amorphous SiO2 with 4.1 OH/nm², reaction O-SiH2(NHtBu)* + H2O → O-SiH2(OH)* + tBuNH2 (co-reactant's ligand exchange; following O-H* + SiH2(NHtBu)2 → O-SiH2(NHtBu)* + tBuNH2; the grafted Si is bonded to one O of the surface), 1.45 nm² supercell
functional: ωB97M-V//r2SCAN+rVV10 with a CCSD(T) cluster correction
remark: r2SCAN+rVV10 missed its lab check on barriers; a higher saddle may lie on the way; one patch of a glass that a learned potential made
activation barrier (from the adsorbed state): 0.29 eV
transition-state energy (relative to the separated reactants): -0.13 eV
overall barrier (largest rise from any state to a later one, desorption included): 0.29 eV

Si(111):H (1 H per top Si), etch step (*Si)3Si• + CH3Cl(g) → (*Si)3SiCl + CH3(g) (the dangling bond taking Cl from CH3Cl), cell area 1.15 nm²
functional: RPBE//r2SCAN+rVV10
remark: r2SCAN+rVV10 missed its lab check on barriers; semilocal DFT tends to lower or remove radicals' barriers
activation barrier (from the adsorbed state): 0.22 eV
transition-state energy (relative to the separated reactants): 0.36 eV
reverse barrier (from the adsorbed products): 0.62 eV
overall barrier (largest rise from any state to a later one, desorption included): 0.36 eV